At the DFT (PBEsol) level, Zr₂V₃Ir in R-3m, No. 166 shows a ΔHf of -0.44 eV per atom.
According to DFT (PBEsol), a film, in (010) orientation, of Cu₂SiS₃ (with a thickness of about 11 Å, orientation given in the ordered crystal's own axes) has an IP of 4.68 eV.